Computed values

formula  symmetry  case  functional  remark  energy per 13-atom cell above the magnetic state with local moments of up to 0.3 μB totaling 0.58 μB [eV]
HfN  Fm-3m  free-standing 1.69 nm thick (111) film, 13 atomic layers, both faces Hf-terminated, in a competing nonmagnetic state  RPBE on rescaled r2SCAN geometries  functionals differ widely on its moments  0.013